Computed values

Task: estimate the harmonic transition-state theory on optB88-vdW//rev-vdW-DF2 result for N2_ad → 2 N_ad on Ru(10-15) (remark: the same calculation in rev-vdW-DF2 missed its lab check on barriers).
Answer: log10 kf(200 °C) in s⁻¹ 7.4, log10 kf(300 °C) in s⁻¹ 8.4, log10 kf(400 °C) in s⁻¹ 9.1, log10 of the reverse reaction rate per site in s⁻¹ at unit coverages and 300 °C -2.9 and reactive sticking coefficient at 300 °C (log10) -0.8

Task: estimate the harmonic transition-state theory on optB88-vdW//rev-vdW-DF2 result for the elementary step SiHF* + * → SiF* + H* on Mo(111) (remark: the same calculation in rev-vdW-DF2 missed its lab check on barriers).
Answer: log10 kf(200 °C) in s⁻¹ 11.7, log10 kf(300 °C) in s⁻¹ 12.0, log10 kf(400 °C) in s⁻¹ 12.2 and log10 of the reverse reaction rate per site in s⁻¹ at unit coverages and 300 °C 8.3